DFT results

(2×2)-O/Ru(0001) (0.25 ML, hcp hollow), surface Ru atom (bonded to H, O and 9 Ru; 1.1 Å below the adsorbate-free surface's top heavy atom; one of 4 alike) beside the adsorbed product of the step H2 → H* + H* (H2 dissociates at a bond to H), θ = 0.99 nm⁻² / PBEsol ΔSCF on r²SCAN+rVV10 geometries (remark: the product may have lower forms) / BE(Ru 3d5/2) relative to the Fermi edge with single-line experimental calibration: 280.06 eV / Ru 3d5/2 binding energy shift relative to the substrate peak: 0.07 eV